Compound, Case, Functional, Remark, Mole fraction in the saturated vapor at a total pressure of 1 Torr
gaseous Ga2(C2H7N2)2(Me)4 in the saturated vapor over solid Ga2(C2H7N2)2(Me)4 (C2H7N2 has SMILES CN(C)[NH-]), "molecular crystal, space group P-1, 1 formula unit per primitive cell", rev-vdW-DF2, "this method missed its lab check on differences between like compounds; melting and decomposition are ignored; this method overstates metal-organics' vapor pressures, on average over tenfold; this functional's sublimation energies depend on the pseudopotentials", 1
gaseous ZnC10H15 in the saturated vapor over solid Zn2(C5Me5)2, "molecular crystal, space group P-1, 2 formula units per primitive cell", r²SCAN+rVV10//rev-vdW-DF2, the same calculation in rev-vdW-DF2 missed its lab check on differences between like compounds; melting and decomposition are ignored; a very soft mode may overstate the entropy and pressure, 2.8e-11
gaseous AlC6H16NO in the saturated vapor over solid Al2(C4H10NO)2(Me)4 (C4H10NO has SMILES CNCCC[O-]), "molecular crystal, space group P21/c, 2 formula units per primitive cell", rev-vdW-DF2, "this method missed its lab check on differences between like compounds; melting and decomposition are ignored; this method overstates metal-organics' vapor pressures, on average over tenfold; this functional's sublimation energies depend on the pseudopotentials", 0.93
gaseous Y2(C4H14NSi2)6 in the saturated vapor over solid Y2(C4H14NSi2)6 (C4H14NSi2 has SMILES C[SiH](C)[N-][SiH](C)C), "molecular crystal, space group P-1, 2 formula units per primitive cell", r²SCAN-D4//rev-vdW-DF2, "the same calculation in rev-vdW-DF2 missed its lab check on differences between like compounds; melting and decomposition are ignored; this method overstates metal-organics' vapor pressures, on average over tenfold", 2.6e-06
gaseous Sn2C6H20O2 in the saturated vapor over solid Sn(Me)3(OH), "chain structure, space group P21, an ordered model of a disordered crystal", r²SCAN+rVV10//rev-vdW-DF2, the same calculation in rev-vdW-DF2 missed its lab check on differences between like compounds; melting and decomposition are ignored, 4.1e-07
gaseous AlC4H13N2 in the saturated vapor over solid Al2(C2H7N2)2(Me)4 (C2H7N2 has SMILES CN(C)[NH-]), "molecular crystal, space group P-1, 1 formula unit per primitive cell, hypothetical packing copied from the Ga analogue", PBE0-D4//rev-vdW-DF2, "the same calculation in rev-vdW-DF2 missed its lab check on differences between like compounds; melting and decomposition are ignored; this method overstates metal-organics' vapor pressures, on average over tenfold; a very soft mode may overstate the entropy and pressure", 4.2e-13
gaseous PbBr2 in the saturated vapor over solid PbBr2, "chain structure, space group Pnma, 4 formula units per primitive cell", PBE0-D4//rev-vdW-DF2, the same calculation in rev-vdW-DF2 missed its lab check on differences between like compounds; melting and decomposition are ignored; the crystal's vibrations may need more k-points, 0.99
gaseous GaC12H27O3 in the saturated vapor over solid Ga2(OtBu)6, "molecular crystal, space group P-1, 1 formula unit per primitive cell, hypothetical packing copied from the In analogue, an ordered model of a disordered crystal", r²SCAN-D4//rev-vdW-DF2, "the same calculation in rev-vdW-DF2 missed its lab check on differences between like compounds; melting and decomposition are ignored; this method overstates metal-organics' vapor pressures, on average over tenfold", 7.5e-07
gaseous WC4F6O4 in the saturated vapor over solid W2(O2CCF3)4, "molecules joined by long bonds, space group P-1, 1 formula unit per primitive cell, hypothetical packing copied from the Mo analogue", PBE0-D4//rev-vdW-DF2, "the same calculation in rev-vdW-DF2 missed its lab check on differences between like compounds; melting and decomposition are ignored; this method overstates metal-organics' vapor pressures, on average over tenfold; a very soft mode may overstate the entropy and pressure", 7.2e-35
gaseous TaI5 in the saturated vapor over solid Ta2I10, "molecular crystal, space group P-1, 1 formula unit per primitive cell, hypothetical packing copied from the Nb analogue", PBE0-D4//rev-vdW-DF2, the same calculation in rev-vdW-DF2 missed its lab check on differences between like compounds; melting and decomposition are ignored; the crystal's vibrations may need more k-points, 1
gaseous InBr3 in the saturated vapor over solid InBr3, "layered structure, space group C2/m, 2 formula units per primitive cell", r²SCAN+rVV10//rev-vdW-DF2, "the same calculation in rev-vdW-DF2 missed its lab check on differences between like compounds; melting and decomposition are ignored; the volume may be wrong, to judge by measurements", 0.51
gaseous Cu2(C10H19N2)2 in the saturated vapor over solid Cu2(C10H19N2)2 (C10H19N2 has SMILES CC(C)(C)N=C1CCC(C)(C)[N-]1), "molecular crystal, space group P21/c, 2 formula units per primitive cell", r²SCAN-D4//rev-vdW-DF2, "the same calculation in rev-vdW-DF2 missed its lab check on differences between like compounds; melting and decomposition are ignored; this method overstates metal-organics' vapor pressures, on average over tenfold; a very soft mode may overstate the entropy and pressure", 1
gaseous Al2(C6H12NO)2(Me)4 in the saturated vapor over solid Al2(C6H12NO)2(Me)4 (C6H12NO has SMILES CC([O-])=NC(C)(C)C), "molecular crystal, space group C2", r²SCAN+rVV10//rev-vdW-DF2, the same calculation in rev-vdW-DF2 missed its lab check on differences between like compounds; melting and decomposition are ignored, 0.0091
gaseous GaC5H12N in the saturated vapor over solid Ga2(C5H10N)2H4 (C5H10N has SMILES C1CC[N-]CC1), "molecular crystal, space group P21/c, 2 formula units per primitive cell", rev-vdW-DF2, "this method missed its lab check on differences between like compounds; melting and decomposition are ignored; this method overstates metal-organics' vapor pressures, on average over tenfold; this functional's sublimation energies depend on the pseudopotentials", 3.6e-06
gaseous Nb2Cl10 in the saturated vapor over solid Nb2Cl10, "molecular crystal, space group C2/m, 3 formula units per primitive cell", r²SCAN+rVV10//rev-vdW-DF2, the same calculation in rev-vdW-DF2 missed its lab check on differences between like compounds; melting and decomposition are ignored, 8.6e-05
gaseous Sb2Cl10 in the saturated vapor over solid Sb2Cl10 (SMILES [Cl][Sb-]1([Cl])([Cl])([Cl])[Cl+][Sb-]([Cl])([Cl])([Cl])([Cl])[Cl+]1), "molecular crystal, space group P21/c, 4 formula units per primitive cell", r²SCAN+rVV10//rev-vdW-DF2, the same calculation in rev-vdW-DF2 missed its lab check on differences between like compounds; melting and decomposition are ignored, 1.1e-06
gaseous Al3(NMe2)3H6 in the saturated vapor over solid Al3(NMe2)3H6, "molecular crystal, space group P21/c, 4 formula units per primitive cell", r²SCAN+rVV10//rev-vdW-DF2, the same calculation in rev-vdW-DF2 missed its lab check on differences between like compounds; melting and decomposition are ignored, 1
gaseous GaC3H7S2 in the saturated vapor over solid Ga2(C2H4S2)2(Me)2 (C2H4S2 has SMILES [S-]CC[S-]), "molecular crystal, space group P-1, 1 formula unit per primitive cell", r²SCAN-D4//rev-vdW-DF2, "the same calculation in rev-vdW-DF2 missed its lab check on differences between like compounds; melting and decomposition are ignored; this method overstates metal-organics' vapor pressures, on average over tenfold; a free molecule has an imaginary mode", 0.061
gaseous Ga2(NHtBu)2Cl4 in the saturated vapor over solid Ga2(NHtBu)2Cl4, "molecular crystal, space group P21/c, 2 formula units per primitive cell", PBE0-D4//rev-vdW-DF2, "the same calculation in rev-vdW-DF2 missed its lab check on differences between like compounds; melting and decomposition are ignored; this method overstates metal-organics' vapor pressures, on average over tenfold; a very soft mode may overstate the entropy and pressure", 1
gaseous InC4H13N2 in the saturated vapor over solid In2(C2H7N2)2(Me)4 (C2H7N2 has SMILES CN(C)[NH-]), "molecular crystal, space group P-1, 1 formula unit per primitive cell, hypothetical packing copied from the Ga analogue", PBE0-D4//rev-vdW-DF2, "the same calculation in rev-vdW-DF2 missed its lab check on differences between like compounds; melting and decomposition are ignored; this method overstates metal-organics' vapor pressures, on average over tenfold; the real compound may be bridged, and far less volatile", 6.6e-10
gaseous AlC6Cl2H11O in the saturated vapor over solid Al2(C6H11O)2Cl4 (C6H11O has SMILES [O-]C1CCCCC1), "molecular crystal, space group P-1, 1 formula unit per primitive cell", r²SCAN+rVV10//rev-vdW-DF2, the same calculation in rev-vdW-DF2 missed its lab check on differences between like compounds; melting and decomposition are ignored, 8.8e-12
gaseous Be(BH4)2 in the saturated vapor over solid Be(BH4)2, "chain structure, space group I41cd, 8 formula units per primitive cell", r²SCAN-D4//rev-vdW-DF2, the same calculation in rev-vdW-DF2 missed its lab check on differences between like compounds; melting and decomposition are ignored, 1
gaseous MoCl5 in the saturated vapor over solid Mo2Cl10, "molecular crystal, space group Pnma, 4 formula units per primitive cell", PBE0-D4//rev-vdW-DF2, the same calculation in rev-vdW-DF2 missed its lab check on differences between like compounds; melting and decomposition are ignored; the crystal's vibrations may need more k-points; the crystal's electronic state is unsure, 1
gaseous Ti2(C6H15NSi)2(NMe2)4 in the saturated vapor over solid Ti2(C6H15NSi)2(NMe2)4 (C6H15NSi has SMILES CC(C)(C)[Si](C)(C)[N-2]), "molecular crystal, space group P21/c, 2 formula units per primitive cell", r²SCAN-D4//rev-vdW-DF2, "the same calculation in rev-vdW-DF2 missed its lab check on differences between like compounds; melting and decomposition are ignored; this method overstates metal-organics' vapor pressures, on average over tenfold", 1
gaseous ZnC12H29N3O in the saturated vapor over solid Zn2(C10H24N3O)2(Et)2 (C10H24N3O has SMILES CN(C)CC([O-])(CN(C)C)CN(C)C), "molecular crystal, space group P-1, 1 formula unit per primitive cell", r²SCAN+rVV10//rev-vdW-DF2, the same calculation in rev-vdW-DF2 missed its lab check on differences between like compounds; melting and decomposition are ignored, 0.99
gaseous MgC11H21NO3 in the saturated vapor over solid Mg2(dmamp)2(acac)2, "molecular crystal, space group P-1, 1 formula unit per primitive cell", rev-vdW-DF2, "this method missed its lab check on differences between like compounds; melting and decomposition are ignored; this method overstates metal-organics' vapor pressures, on average over tenfold; this functional's sublimation energies depend on the pseudopotentials", 5.7e-07
gaseous Be2Cl4 in the saturated vapor over solid BeCl2, "chain structure, space group Ibam, 2 formula units per primitive cell", r²SCAN+rVV10//rev-vdW-DF2, the same calculation in rev-vdW-DF2 missed its lab check on differences between like compounds; melting and decomposition are ignored, 0.31
gaseous TaF5 in the saturated vapor over solid Ta4F20, "molecular crystal, space group C2/m, 1 formula unit per primitive cell", r²SCAN+rVV10//rev-vdW-DF2, the same calculation in rev-vdW-DF2 missed its lab check on differences between like compounds; melting and decomposition are ignored; a very soft mode may overstate the entropy and pressure, 0.45
gaseous ZnC11H27N3O in the saturated vapor over solid Zn2(C10H24N3O)2(Me)2 (C10H24N3O has SMILES CN(C)CC([O-])(CN(C)C)CN(C)C), "molecular crystal, space group P21/c, 2 formula units per primitive cell", PBE0-D4//rev-vdW-DF2, "the same calculation in rev-vdW-DF2 missed its lab check on differences between like compounds; melting and decomposition are ignored; this method overstates metal-organics' vapor pressures, on average over tenfold", 0.0058
gaseous In2(C7H10F6NO2)2(Me)4 in the saturated vapor over solid In2(C7H10F6NO2)2(Me)4 (C7H10F6NO2 has SMILES COCCNCC([O-])(C(F)(F)F)C(F)(F)F), "molecular crystal, space group P21/c, 2 formula units per primitive cell", PBE0-D4//rev-vdW-DF2, "the same calculation in rev-vdW-DF2 missed its lab check on differences between like compounds; melting and decomposition are ignored; this method overstates metal-organics' vapor pressures, on average over tenfold", 0.077
gaseous AlC4H12N in the saturated vapor over solid Al2(NEt2)2H4, "molecular crystal, space group P21/c, 2 formula units per primitive cell", r²SCAN-D4//rev-vdW-DF2, "the same calculation in rev-vdW-DF2 missed its lab check on differences between like compounds; melting and decomposition are ignored; this method overstates metal-organics' vapor pressures, on average over tenfold; a very soft mode may overstate the entropy and pressure", 6.8e-14
gaseous Al2(OtBu)6 in the saturated vapor over solid Al2(OtBu)6, "molecular crystal, space group P-1, 1 formula unit per primitive cell, hypothetical packing copied from the In analogue, an ordered model of a disordered crystal", r²SCAN-D4//rev-vdW-DF2, "the same calculation in rev-vdW-DF2 missed its lab check on differences between like compounds; melting and decomposition are ignored; this method overstates metal-organics' vapor pressures, on average over tenfold", 1